Simulation summary

1. Zn_Si near the a-SiO₂/a-InGaZnO₄ interface, at a depth of 5.3 Å in amorphous SiO₂ from interface 1, 4-fold coordinated by O: HSE06 hybrid DFT (remark: one site in one model; a metastable level; involves a charge at which the stack's own anions bond to each other; this method missed its lab check; includes rebonding) vertical trap level ET − EV(a-InGaZnO₄) for charge -1 → 0 0.36 eV, reorganization energy in the final charge state, q = -1 → 0 2.19 eV, ΔQ (0/-1) 17.2 amu^½ Å